{"formula": "tetragonal spinel copper chromite", "case": "(103) facet", "xc": "r2SCAN meta-GGA", "remark": "may be polar", "specific surface energy [J/m2]": 1.41}
{"formula": "InRh₇", "sg": "Fm-3m", "case": "(111) facet", "xc": "r2SCAN meta-GGA", "specific surface energy [J/m2]": 1.88}
{"formula": "CrBa₃O₆", "sg": "Cmc2₁", "case": "(010) facet, no spin", "xc": "r2SCAN meta-GGA", "specific surface energy [J/m2]": 0.32}
{"formula": "Rh₅La₂B₄", "sg": "Fmmm", "case": "(133) facet", "xc": "r2SCAN meta-GGA", "specific surface energy [J/m2]": 1.73}
{"formula": "Ir₂Sr₃O₇", "sg": "P2/c", "case": "(100) facet", "xc": "r2SCAN meta-GGA", "specific surface energy [J/m2]": 0.64}
{"formula": "iron distannide", "sg": "I4/mcm", "case": "(110) facet", "xc": "r2SCAN meta-GGA", "specific surface energy [J/m2]": 0.78}
{"formula": "Pb8Te", "sg": "I4/mmm", "case": "(321) surface", "xc": "r2SCAN meta-GGA", "specific surface energy [J/m2]": 0.26}
{"formula": "In₄Cr", "sg": "Im-3m", "case": "(411) facet", "xc": "r2SCAN meta-GGA", "specific surface energy [J/m2]": 0.72}
{"formula": "MnIr2Ga4", "sg": "R-3m", "case": "(01-18) surface", "xc": "r2SCAN meta-GGA", "specific surface energy [J/m2]": 1.36}
{"formula": "Ni₄Li₃SbO₈", "sg": "I4/mmm", "case": "(001) facet", "xc": "r2SCAN meta-GGA", "specific surface energy [J/m2]": 0.95}
{"formula": "BaCo2Ge2", "sg": "I4/mmm", "case": "(105) surface, no spin", "xc": "GGA-PBEsol", "specific surface energy [J/m2]": 1.12}
{"formula": "Sr2(CN2)F2", "sg": "P-3m1", "case": "(01-12) surface", "xc": "r2SCAN meta-GGA", "specific surface energy [J/m2]": 0.55}
{"formula": "Al₂Fe₃Si₄", "sg": "Cmcm", "case": "(150) facet, no spin", "xc": "r2SCAN meta-GGA", "specific surface energy [J/m2]": 1.98}
{"formula": "TaSc₃N₄", "sg": "Cmmm", "case": "(010) facet", "xc": "r2SCAN meta-GGA", "specific surface energy [J/m2]": 1.54}
{"formula": "Ga₄ZnMn₅", "sg": "P4/mmm", "case": "(105) facet", "xc": "r2SCAN meta-GGA", "specific surface energy [J/m2]": 1.17}
{"formula": "Ir₃CaB₂", "sg": "P6/mmm", "case": "(10-12) facet", "xc": "r2SCAN meta-GGA", "specific surface energy [J/m2]": 2.27}
{"formula": "Zn₄Pt₂Y", "sg": "P4₂/mnm", "case": "(211) facet", "xc": "r2SCAN meta-GGA", "specific surface energy [J/m2]": 1.24}
{"formula": "LaBiF6", "sg": "Amm2", "case": "(001) surface", "xc": "r2SCAN+rVV10", "specific surface energy [J/m2]": 0.66}
{"formula": "AlMg₂Sm₃", "sg": "P-3m1", "case": "(21-32) facet", "xc": "r2SCAN meta-GGA", "specific surface energy [J/m2]": 1.11}
{"formula": "GaLiK₂F₆", "sg": "Fm-3m", "case": "(110) facet", "xc": "r2SCAN meta-GGA", "specific surface energy [J/m2]": 0.52}
{"formula": "C14 WBe2", "sg": "P63/mmc", "case": "(0001) surface", "xc": "r2SCAN meta-GGA", "specific surface energy [J/m2]": 3.17}
{"formula": "ZrP₂O₆F₂", "sg": "P-3m1", "case": "(0001) facet", "xc": "r2SCAN+rVV10", "specific surface energy [J/m2]": 0.15}
{"formula": "Th₂YB₆C₃", "sg": "P6/mmm", "case": "(0001) facet", "xc": "r2SCAN meta-GGA", "specific surface energy [J/m2]": 2.16}
{"formula": "Zn₃Co", "sg": "I4/mmm", "case": "(101) facet", "xc": "r2SCAN meta-GGA", "specific surface energy [J/m2]": 1.50}
{"formula": "TiPrN₂", "sg": "Pmmn", "case": "(010) facet", "xc": "r2SCAN meta-GGA", "specific surface energy [J/m2]": 1.49}
{"formula": "Zr2S3", "sg": "C2/m", "case": "(10-1) surface", "xc": "r2SCAN meta-GGA", "specific surface energy [J/m2]": 0.55}
{"formula": "MnZrSi₂", "sg": "Immm", "case": "(001) facet", "xc": "r2SCAN meta-GGA", "specific surface energy [J/m2]": 1.98}
{"formula": "AlTa₄C₃ MAX phase", "case": "(10-10) facet", "xc": "r2SCAN meta-GGA", "specific surface energy [J/m2]": 2.17}
{"formula": "Ti₂Ba₃O₆", "sg": "I4/mmm", "case": "(001) facet", "xc": "r2SCAN meta-GGA", "specific surface energy [J/m2]": 0.35}
{"formula": "B2 ZnMn", "sg": "Pm-3m", "case": "(211) facet", "xc": "r2SCAN meta-GGA", "specific surface energy [J/m2]": 1.50}
{"formula": "Pt₂La₃Ca", "sg": "Pmc2₁", "case": "(010) facet", "xc": "r2SCAN meta-GGA", "specific surface energy [J/m2]": 0.57}
{"formula": "Ni₄MgLa", "sg": "F-43m", "case": "(100) facet, no spin", "xc": "r2SCAN+rVV10", "specific surface energy [J/m2]": 1.67}